* orthorhombic La2Ru5B4 [Fmmm, #69]: r2SCAN bulk modulus 179 GPa
* tetragonal Ag2Au3 [P4/m, #83]: PBEsol bulk modulus 152 GPa
* La3GdO [P4/mmm]: r2SCAN bulk modulus 45 GPa
* tetragonal AgHg2GaS4 [I-42m, #121]: r2SCAN bulk modulus 63 GPa